Calculated properties

formula & symmetry & method & log moment slope with log volume & hydrostatic bulk modulus [GPa] \\
\hline
Pt7Ni3 & C2/m & r²SCAN & 0.86 & 233 \\
V3Hf2P2 & C2/m & r²SCAN & 12.4 & 177 \\
PtNi4Zr & F-43m & r²SCAN & 1.99 & 216 \\
NbSr2O4 & I4/mmm & r²SCAN & 0.34 & 140 \\
MnV5Si2 & P-4m2 & r²SCAN & 9.55 & 175 \\
Ni5Pt4Cu & C2/m & r²SCAN & 1.07 & 218 \\
CoTi6As2 & P-62m & r²SCAN & 7.91 & 144 \\
Hf4MnFe3 & P4/mmm & r²SCAN & 2.74 & 128 \\